the first transition structure for solution-phase (water) oxidation of the Ge–Si linkage of Ge(SiH3)(OH)2–SiH3, a cluster model of SiGe, by H2O2 (6 further explicit waters, etchant at 1 mol/L, multistep oxidation; at this point: Si-O forms and 2 H transfers) was studied in B3LYP-D4/C-PCM, where its Ge-Si bond distance (bond to the leaving group) equals 2.415 Å and its imag. freq. (abs. value) equals 634 cm^-1.
Within HSE06 hybrid DFT, Zn-site B in ordered ZnSe₀.₂₅S₀.₇₅ [P4̄3m] (ordered alloy) is found to have a minimum B–S interatomic distance in charge state +1 of 1.98 Å, a displacement of B from the lattice site in charge state +1 of 0.03 Å, a minimum B–S interatomic distance in charge state -1 of 1.91 Å and a displacement of B from the lattice site in charge state -1 of 1.16 Å.
Within PBEsol on r²SCAN+rVV10 geometries, BaTiO3 (perovskite, 8 f.u.) with 1 In-for-Ti and 1 Ta-for-Ti substitutions (stress-free monoclinic Cm phase, most stable ordering found, pseudocubic frame with a ≤ b ≤ c) (remark: not checked against measurements) is found to have a mean Born dynamical charge of oxygen in the a direction of -2.94 e, a mean O BEC along b of -2.94 e and an average dynamical effective charge of oxygen in the c direction of -2.76 e.
Within LAK on r²SCAN geometries, indium gallium oxide (amorphous, 2 In per 1 Ga) (free of defects) (remark: such values missed their lab check; a learned potential made the glass) is found to have an average magnitude of the ¹⁷O quadrupole coupling constant C_Q (mean of 8 melt-quenched structures) of 3.33 MHz, a mean ¹⁷O QCC magnitude (C_Q, lowest of 8 quenched configurations) of 3.17 MHz, an average absolute oxygen-17 quadrupole coupling constant C_Q (largest of 8 quenched samples) of 3.64 MHz, a 1σ configurational spread of the mean ¹⁷O quadrupole coupling magnitude C_Q among 8 quenched configurations of 0.18 MHz, a mean size of the quadrupole coupling C_Q of ⁷¹Ga, mean over 8 quenched samples of 17.7 MHz and an average magnitude of the ⁷¹Ga quadrupole coupling constant C_Q, minimum of 8 quenched samples of 15.1 MHz.
Within DFT (PBEsol), Ni_i in monoclinic zirconium dioxide (charge state +2) is found to have a Ni–O interatomic distance (4 closest O neighbours) of 1.85 Å, a Ni–O stretching force constant for the 4 nearest O neighbors of 11.4 eV/Å², a Ni–Zr interatomic distance (2 closest Zr neighbours) of 2.52 Å and a Ni–Zr stretching force constant for the 2 nearest Zr neighbors of 6.0 eV/Å².
The recoil ejection of H2O from the surface of amorphous SiO2 bearing OH, reconstructed and then loaded with 4.1 HF per square nanometre (single trajectory, 1.048 eV kick to the whole H2O along the outward normal, not covalently bound, H topmost, 1.45 nm² surface cell at 0 K) was studied in r²SCAN molecular dynamics (remark: may be off, as the trajectory didn't conserve energy well; a learned potential made the glass), where its max. displacement in the slab as the H2O group gets clear equals 1.40 Å.
the decomposition of chemisorbed or physisorbed CHCNH2 to surface-bound CHCNH and H on Co/Si-terminated CoSi2(110) was studied in optB88-vdW//rev-vdW-DF2 (remark: not checked against measurements), where its reaction energy relative to isolated adsorbed species, without coadsorbate interactions equals 0.46 eV.
Within DFT (PBEsol), tetragonal (P42/nmc) Hf0.75Zr0.25O2 with Al on 6.25% of the cation sites and compensating vacancies on 1.56% of the O sites (stress-free, one quasi-random Hf23Zr7Al2O63 cell) (remark: not checked against measurements; the tetragonal cell is distorted, and is tetragonal only on average) is found to have a minimum pseudocubic lattice parameter of 5.049 Å, an intermediate-length cell edge in the pseudocubic setting of 5.052 Å and a longest pseudocubic lattice constant of 5.161 Å.